reaction of the OH⁻ anion with Sc(OH)2(H2O)–OSc(OH)2(H2O) (model compound for Sc2O3) that cleaves the Sc–O linkage in water, hydrolysis in 1 M etchant with 3 extra explicit solvent waters by B3LYP-D4/C-PCM (remark: this method missed its lab check; a lower path may exist; the metal has fewer neighbors than in many solids, so may react far more easily than its film; the metal may hold too few waters; ωB97M-V's barriers on metals are below measured ones; forms with a further bridge, which can be much lower, were left out) => Gibbs free energy increase at 25 °C between the two points that define the ωB97M-V barrier 45.0 kJ mol⁻¹
SnS2 [P-3m1], 1T polytype, in shear on (0001) along [-1100], other stresses relaxed by r2SCAN+rVV10 (remark: the indices depend on the axes' setting, which may be turned 180° about c from the usual one) => gap between the layers (at 0% shear strain) 3.029 Å, gap between the layers (at 1.4% shear strain) 3.031 Å, gap between the layers (at 3.5% shear strain) 3.046 Å, gap between the layers (at 7% shear strain) 3.102 Å, gap between the layers (at 8.8% shear strain) 3.144 Å, gap between the layers (at 10.5% shear strain) 3.194 Å
wurtzite GaN [P63mc, No. 186], Zn_Ga-Mn_Ga pair, charge -1, spin 2, about Cs symmetry, nucleus: Zn with 4 N at 2.02 to 2.09 Å, part of the defect, 3.11 Å from the atom with the most spin by r2SCAN on HSE06 geometries (remark: the isotropic part lacks core polarization) => isotropic hyperfine coupling constant of ⁶⁷Zn 2.90 MHz, axial hyperfine parameter b(⁶⁷Zn) (where A∥ = a + 2b) -0.12 MHz
vacuum-separated ZrO2 (201) slab containing 12 cation planes and constructed from the antipolar orthorhombic structure (space group Pbca), 10.1 x 5.3 x 5.1 Å reference cell for hkl, uncovered surfaces by r2SCAN+rVV10 (remark: this method missed its lab check) => relative change in interlayer spacing from the bulk value for cation layers 1 and 2 (layer 1 at the surface, mean of the two faces) -5.0 %, relative change in interlayer spacing from the bulk value for cation layers 2 and 3 (layer 1 at the surface, mean of the two faces) -0.5 %, relative change in interlayer spacing from the bulk value for cation layers 3 and 4 (layer 1 at the surface, mean of the two faces) 0.8 %, relative change in interlayer spacing from the bulk value for cation layers 4 and 5 (layer 1 at the surface, mean of the two faces) -0.6 %, relative change in interlayer spacing from the bulk value for cation layers 5 and 6 (layer 1 at the surface, mean of the two faces) -0.2 %, relative change in interlayer spacing from the bulk value for cation layers 6 and 7 (layer 1 at the surface, mean of the two faces) 0.1 %
β-phase Si3N4 (0001) surface with areal densities of 6.0 NH2/nm² and 6.0 NH/nm², band of the N-H stretch of weakly hydrogen-bonded NH bonded to two Si (2 modes per cell) at the reacting site before the step Ru(dmbd)(CO)3 → Ru(dmbd)(CO)2* + CO (dmbd = 2,3-dimethylbutadiene), A_cell = 1.5 nm² by r2SCAN+rVV10 => bond length averaged over the stretching bonds 1.021 Å, Cartesian interatomic force constant along the bond 38.1 eV/Å², hydrogen-to-nitrogen distance in the hydrogen bond 2.24 Å
uncovered Rh(111) surface, reaction RuO4 → RuO3* + O* (dissociative adsorption), lateral cell area of 0.99 nm² by r2SCAN+rVV10 (remark: r2SCAN+rVV10's magnetism here may be an artefact) => d(Ru–O) at the TS (bond cleaved) 2.11 Å, minimum possible magnitude of the imaginary frequency at the saddle point 158 cm^-1
2H-MoS2 [P63/mmc], interstitial Pd, in the growth that favours it most, with chemical potentials relative to the elements of -0.01 eV for Pd by r2SCAN+rVV10 with HSE06 band edges (remark: a lower state may be missing; not checked against measurements) => E_form at the VBM (q = -2) 4.83 eV
aqueous hydrolysis of the silicon–nitrogen bond by H2O in silicon nitride modeled as the SiF3-N(SiH3)2 cluster, associative reaction in pure water with 6 more waters included explicitly by ωB97M-V/SMD//B3LYP-D4 (remark: this method missed its lab check) => G(reactant complex) − G(separated reactants) at 25 °C 25.1 kJ mol⁻¹, ΔG for forming the first intermediate, an adduct, from the separate reactants at 25 °C -0.5 kJ mol⁻¹, G(TS2) − G(separated reactants) for H transfer at 25 °C 3.4 kJ mol⁻¹, ΔG(separated reactants → adduct Int2) at 25 °C 0.0 kJ mol⁻¹, ΔG(separated reactants → H-transfer TS3) at 25 °C 21.2 kJ mol⁻¹, ΔG(separated reactants → adduct IM3) at 25 °C 6.4 kJ mol⁻¹
C [Fd-3m], B on C's site next to Ge on C's site, charge 0, spin 1/2, about C3v symmetry, nucleus: C with 4 C at 1.52 to 1.56 Å, 4.23 Å from the atom with the most spin, mean of 3 alike by HSE06 => ¹³C hyperfine tensor eigenvalue with the smallest absolute value 3.98 MHz, intermediate-magnitude principal value of the ¹³C hyperfine tensor 4.12 MHz, principal ¹³C hyperfine coupling constant of largest magnitude 11.4 MHz, core polarisation term of the ¹³C isotropic HFCC -2.34 MHz
Al3Ru2 [I4/mmm, No. 139], free-standing (110) slab, 0.65 nm thick,, 3-layer slab by r2SCAN => relaxed interlayer distance between layers 1 and 2 from the top 2.159 Å, relaxed interlayer distance between layers 2 and 3 from the top 2.159 Å
amorphous InGaZnO4 slab bearing 6.9 OH per square nanometer of surface, band of the O-H stretch of OH bonded to Ga (one mode per cell) at the reacting site after the step O-SiH2(NHtBu)* + H2O → O-SiH2(OH)* + tBuNH2 (earlier: SiH2(NHtBu)2 binds at O-H and loses NHtBu as tBuNH2), A_cell = 1.2 nm² by PBEsol (remark: such values missed their lab check in r2SCAN+rVV10; one small patch, and a learned potential made the glass; the product may have lower forms) => ω_harm 3700 cm^-1
nitrogen substituting for oxygen near the interface of amorphous Al2O3 on amorphous InGaZn4O7, 0.3 Å from interface 1 in a-Al2O3, coordinated by 1 Al, 1 Ga and 2 Zn by HSE06 (remark: one site in one model; shallow levels aren't counted; includes a wider rearrangement of the stack; a more oxidized form may be more stable; a charge that is stable in HSE06 wasn't tried in r2SCAN) => stable charge state at the VBM of amorphous InGaZn4O7 5 e, equilibrium charge state at EF = EC in a-InGaZn4O7 -1 e